Computed values

the Wannier-Mott model (on r²SCAN's masses and permittivity) predicts that Al₂MgGeN₄ in Pmn2₁ (remark: by the Wannier-Mott model) has a calculated binding energy of the exciton that the optical gap counts of 0.14 eV. the Wannier-Mott model (on r²SCAN's masses and permittivity) predicts that ordered Sn₀.₅Ge₀.₅O₂ in Cmmm (remark: by the Wannier-Mott model) has a calculated binding energy of the exciton that the optical gap counts of 0.15 eV. the Wannier-Mott model (on r²SCAN's masses and permittivity) predicts that La2Te2S in Pnma (remark: by the Wannier-Mott model) has a calculated binding energy of the exciton that the optical gap counts of 0.05 eV.